Simulation summary

[r2SCAN+rVV10] amorphous hafnium niobium oxide (Hf0.55Nb0.45O2.225) (remark: a learned potential made the glass; this method failed its lab check; its conductivities tend to be low): k_AF (T = 300 K) = 0.800 W/m-K, thermal diffusivity α at 300 K = 0.334 mm²/s
[r2SCAN+rVV10] a-AlSiCaON (16.6 at.% Al, 16.6 at.% Si, 8.3 at.% Ca, 42 at.% O and 16.4 at.% N) (remark: a learned potential made the glass; this method failed its lab check; its conductivities tend to be low): k_AF (T = 300 K) = 1.03 W/m-K, thermal diffusivity α at 300 K = 0.488 mm²/s
[r2SCAN+rVV10] amorphous aluminum zirconium barium silicon oxide (Al0.7Zr0.12Ba0.11Si0.07O1.54) (remark: a learned potential made the glass; this method failed its lab check; its conductivities tend to be low): k_AF (T = 300 K) = 0.969 W/m-K, thermal diffusivity α at 300 K = 0.441 mm²/s
[r2SCAN+rVV10] a-Te-As (35 at.% As, balance Te) (remark: a learned potential made the glass; this method failed its lab check; its conductivities tend to be low): k_AF (T = 300 K) = 0.135 W/m-K, thermal diffusivity α at 300 K = 0.111 mm²/s
[r2SCAN+rVV10] a-SiCaON (26.7 at.% Si, 15.7 at.% Ca, 34.6 at.% O and 23 at.% N) (remark: a learned potential made the glass; this method failed its lab check; its conductivities tend to be low): k_AF (T = 300 K) = 0.907 W/m-K, thermal diffusivity α at 300 K = 0.448 mm²/s
[r2SCAN+rVV10] amorphous aluminum tantalum hafnium oxide (Al0.66Ta0.21Hf0.13O1.775) (remark: a learned potential made the glass; this method failed its lab check; its conductivities tend to be low): k_AF (T = 300 K) = 0.973 W/m-K, thermal diffusivity α at 300 K = 0.392 mm²/s
[r2SCAN+rVV10] amorphous zinc tin gallium oxide (Zn0.47Sn0.37Ga0.16O1.45) (remark: a learned potential made the glass; this method failed its lab check; its conductivities tend to be low): k_AF (T = 300 K) = 0.822 W/m-K, thermal diffusivity α at 300 K = 0.313 mm²/s
[r2SCAN+rVV10] a-Te-As-Se (28 at.% As and 7 at.% Se, balance Te) (remark: a learned potential made the glass; this method failed its lab check; its conductivities tend to be low): k_AF (T = 300 K) = 0.130 W/m-K, thermal diffusivity α at 300 K = 0.109 mm²/s
[r2SCAN+rVV10] amorphous hafnium tungsten germanium titanium oxide (Hf0.53W0.28Ge0.12Ti0.07O2.28) (remark: a learned potential made the glass; the cells have voids; this method failed its lab check; its conductivities tend to be low): k_AF (T = 300 K) = 0.602 W/m-K, thermal diffusivity α at 300 K = 0.279 mm²/s
[r2SCAN+rVV10] a-SiZrLaON (23.7 at.% Si, 6.8 at.% Zr, 5.4 at.% La, 53.8 at.% O and 10.2 at.% N) (remark: a learned potential made the glass; this method failed its lab check; its conductivities tend to be low): k_AF (T = 300 K) = 0.744 W/m-K, thermal diffusivity α at 300 K = 0.375 mm²/s
[r2SCAN+rVV10] a-SiB0.326C0.239N0.609 (2.865 g/cm3) (remark: a learned potential made the glass; this method failed its lab check; its conductivities tend to be low): k_AF (T = 300 K) = 1.16 W/m-K, thermal diffusivity α at 300 K = 0.548 mm²/s
[r2SCAN+rVV10] a-Se-As-In (40 at.% As and 9 at.% In, balance Se) (remark: a learned potential made the glass; this method failed its lab check; its conductivities tend to be low): k_AF (T = 300 K) = 0.166 W/m-K, thermal diffusivity α at 300 K = 0.118 mm²/s
[r2SCAN+rVV10] amorphous zirconium tantalum hafnium oxide (Zr0.48Ta0.42Hf0.1O2.21) (remark: a learned potential made the glass; this method failed its lab check; its conductivities tend to be low): k_AF (T = 300 K) = 0.883 W/m-K, thermal diffusivity α at 300 K = 0.357 mm²/s
[r2SCAN+rVV10] a-SiAlCaON (25 at.% Si, 10.9 at.% Al, 4.4 at.% Ca, 37.6 at.% O and 22.1 at.% N) (remark: a learned potential made the glass; this method failed its lab check; its conductivities tend to be low): k_AF (T = 300 K) = 1.11 W/m-K, thermal diffusivity α at 300 K = 0.533 mm²/s
[r2SCAN+rVV10] amorphous Zr95Sr5 oxide (remark: a learned potential made the glass; this method failed its lab check; its conductivities tend to be low): k_AF (T = 300 K) = 1.03 W/m-K, thermal diffusivity α at 300 K = 0.409 mm²/s
[r2SCAN+rVV10] a-Se-As-Ge (31 at.% As and 25 at.% Ge, balance Se) (remark: a learned potential made the glass; this method failed its lab check; its conductivities tend to be low): k_AF (T = 300 K) = 0.160 W/m-K, thermal diffusivity α at 300 K = 0.116 mm²/s
[r2SCAN+rVV10] amorphous titanium tantalum niobium barium oxide (Ti0.61Ta0.28Nb0.06Ba0.05O2.12) (remark: a learned potential made the glass; this method failed its lab check; its conductivities tend to be low): k_AF (T = 300 K) = 0.853 W/m-K, thermal diffusivity α at 300 K = 0.356 mm²/s
[r2SCAN+rVV10] amorphous Ga22Se78 (remark: a learned potential made the glass; this method failed its lab check; its conductivities tend to be low): k_AF (T = 300 K) = 0.156 W/m-K, thermal diffusivity α at 300 K = 0.113 mm²/s
[r2SCAN+rVV10] amorphous Sb13In6Se81 (remark: a learned potential made the glass; this method failed its lab check; its conductivities tend to be low): k_AF (T = 300 K) = 0.140 W/m-K, thermal diffusivity α at 300 K = 0.106 mm²/s
[r2SCAN+rVV10] amorphous lanthanum titanium oxide (La0.5Ti0.5O1.75) (remark: a learned potential made the glass; this method failed its lab check; its conductivities tend to be low): k_AF (T = 300 K) = 0.797 W/m-K, thermal diffusivity α at 300 K = 0.347 mm²/s
[r2SCAN+rVV10] amorphous hafnium tantalum tellurium oxide (Hf0.4Ta0.23Te0.37O2.115) (remark: a learned potential made the glass; this method failed its lab check; its conductivities tend to be low): k_AF (T = 300 K) = 0.610 W/m-K, thermal diffusivity α at 300 K = 0.274 mm²/s
[r2SCAN+rVV10] amorphous aluminum hafnium yttrium oxide (Al0.5Hf0.33Y0.17O1.665) (remark: a learned potential made the glass; this method failed its lab check; its conductivities tend to be low): k_AF (T = 300 K) = 0.893 W/m-K, thermal diffusivity α at 300 K = 0.362 mm²/s
[r2SCAN+rVV10] amorphous zirconium tantalum oxide (Zr0.71Ta0.29O2.145) (remark: a learned potential made the glass; this method failed its lab check; its conductivities tend to be low): k_AF (T = 300 K) = 0.910 W/m-K, thermal diffusivity α at 300 K = 0.375 mm²/s
[r2SCAN+rVV10] amorphous La60Zr40 oxide (remark: a learned potential made the glass; this method failed its lab check; its conductivities tend to be low): k_AF (T = 300 K) = 0.799 W/m-K, thermal diffusivity α at 300 K = 0.356 mm²/s
[r2SCAN+rVV10] a-Se-Sb-As (33 at.% Sb and 17 at.% As, balance Se) (remark: a learned potential made the glass; this method failed its lab check; its conductivities tend to be low): k_AF (T = 300 K) = 0.169 W/m-K, thermal diffusivity α at 300 K = 0.125 mm²/s
[r2SCAN+rVV10] amorphous silicon aluminum oxide (Si0.72Al0.28O1.86) (remark: a learned potential made the glass; this method failed its lab check; its conductivities tend to be low): k_AF (T = 300 K) = 0.938 W/m-K, thermal diffusivity α at 300 K = 0.525 mm²/s
[r2SCAN+rVV10] amorphous indium aluminum magnesium oxide (In0.78Al0.13Mg0.09O1.455) (remark: a learned potential made the glass; this method failed its lab check; its conductivities tend to be low): k_AF (T = 300 K) = 0.756 W/m-K, thermal diffusivity α at 300 K = 0.306 mm²/s
[r2SCAN+rVV10] a-Te-S-As (38 at.% S and 12 at.% As, balance Te) (remark: a learned potential made the glass; this method failed its lab check; its conductivities tend to be low): k_AF (T = 300 K) = 0.140 W/m-K, thermal diffusivity α at 300 K = 0.111 mm²/s
[r2SCAN+rVV10] a-Ge-Se-In (34 at.% Se and 19 at.% In, balance Ge) (remark: a learned potential made the glass; this method failed its lab check; its conductivities tend to be low): k_AF (T = 300 K) = 0.238 W/m-K, thermal diffusivity α at 300 K = 0.155 mm²/s
[r2SCAN+rVV10] amorphous Ge40As17Se43 (remark: a learned potential made the glass; this method failed its lab check; its conductivities tend to be low): k_AF (T = 300 K) = 0.189 W/m-K, thermal diffusivity α at 300 K = 0.129 mm²/s
[r2SCAN+rVV10] a-HfZrScON (33 at.% Hf, 3.5 at.% Zr, 2.3 at.% Sc, 30.6 at.% O and 30.6 at.% N) (remark: a learned potential made the glass; this method failed its lab check; its conductivities tend to be low): k_AF (T = 300 K) = 0.822 W/m-K, thermal diffusivity α at 300 K = 0.334 mm²/s
[r2SCAN+rVV10] a-S-Ge-Si (39 at.% Ge and 11 at.% Si, balance S) (remark: a learned potential made the glass; this method failed its lab check; its conductivities tend to be low): k_AF (T = 300 K) = 0.240 W/m-K, thermal diffusivity α at 300 K = 0.160 mm²/s